Computed values

GGA-PBE predicts that the tetragonal germania(100) surface (thickness t = 11.2 Å) has a surface energy per unit area of 0.80 J/m^2.

GGA-PBEsol predicts that the C4 Si3 Ti1(11-20) surface in P3m1, no. 156 (thickness t = 4.7 Å) has a surface energy per unit area of 2.63 J/m^2.

MEAM (force field) predicts that the Co2 Cu1(001) surface in C2/m, no. 12 (thickness t = 11.3 Å) has a surface energy per unit area of 1.65 J/m^2.

PET-OMat-S (machine-learned potential) predicts that the (100) surface of K5Sr2Bi3 in I4/mmm (5.7 Å film) has a surface energy per unit area of 0.22 J/m^2.

DFT-LDA predicts that the copper(110) surface (thickness t = 6.3 Å) (remark: doubtful: it includes the strain energy of another functional's geometry) has a surface energy per unit area of 2.32 J/m^2. Measurements on Cu (Fm-3m) find a mean surface energy of 1.67 J/m² (solid-vapour, used for boundary data at 1065 C).

revPBE+D3 predicts that the Ca1 Cd1 O8 S2(010) surface in Amm2, no. 38 (thickness t = 10.4 Å) (remark: doubtful: it includes the strain energy of another functional's geometry) has a surface energy per unit area of 0.50 J/m^2.

EAM (force field) predicts that the D0a Cu3Al(001) surface (thickness t = 9.0 Å) has a surface energy per unit area of 1.35 J/m^2.

GGA-PBEsol predicts that the antifluorite diberyllium boride(111) surface (thickness t = 10.6 Å) has a surface energy per unit area of 2.03 J/m^2.

GGA-PBEsol gives the FeB-type titanium monoboride(001) surface (thickness t = 6.8 Å) a surface energy per unit area of 3.41 J/m^2.

PET-OMat-S (machine-learned potential) predicts that the (11-20) surface of HfZrSe4 in R-3m (9.9 Å film) has a surface energy per unit area of -0.37 J/m^2.

AM05 gives the Ge1 Si3 Ta1 Ti1(100) surface in C2, no. 5 (thickness t = 6.3 Å) (remark: doubtful: it includes the strain energy of another functional's geometry) a surface energy per unit area of 2.17 J/m^2.

PBE+D3(BJ) predicts that the Mg1 O2 Zn1(100) surface in Pmn21, no. 31 (thickness t = 6.6 Å) (remark: doubtful: it includes the strain energy of another functional's geometry) has a surface energy per unit area of 1.55 J/m^2.

GGA-PBE gives the As4 In5 P1(11-20) surface in R3m, no. 160 (thickness t = 4.3 Å) a surface energy per unit area of 0.37 J/m^2.

GGA-PBEsol gives the (0001) surface of Cu3Sn in P63/mmc (4.2 Å film) a surface energy per unit area of 1.16 J/m^2.

PET-OMat-S (machine-learned potential) gives the Cd2 S4 Te1 Zn3(11-20) surface in R3m, no. 160 (thickness t = 6.1 Å) a surface energy per unit area of 0.22 J/m^2.

MACE-MPA-0 (machine-learned potential) predicts that the Ni3 Pd2 Pt1 Si3(010) surface in Amm2, no. 38 (thickness t = 21.0 Å) has a surface energy per unit area of 1.66 J/m^2.